Calculated properties

We ran r2SCAN+rVV10 on LuIn (space group Pm-3m) and found that its volume per atom is 24.3 Å3/atom.
When Bi$_8$Se$_9$ (space group R$\bar{3}$m) is calculated with HSE06 with spin-orbit coupling, the theoretical E$_{gap}$ is 0.00 eV.
We ran HSE on La$_3$Ag$_3$Bi$_4$ (space group I$\bar{4}$3d) and found that its theoretical E$_{gap}$ is 0.76 eV.
When Hf$_2$Se$_3$ (space group Cc) is calculated with r²SCAN, the volume per atom is 22.6 Å3/atom.